Computed values

According to PBEsol, PbSiGe₃C₅ (space group R3m, No. 160) has a heat of formation of 0.6 eV/atom.
According to PBE+D3(BJ), In₅GaTe₃Se₃ (space group Cm, No. 8) has a heat of formation of -0.4 eV/atom.
At the PET-MAD-S 1.6 (machine-learned potential) level, V₃Si₄As₂ (space group C222, No. 21) shows a heat of formation of -0.3 eV/atom.
At the PBEsol level, Si₄C₃Sn (space group Pm, No. 6) shows a heat of formation of 0.5 eV/atom.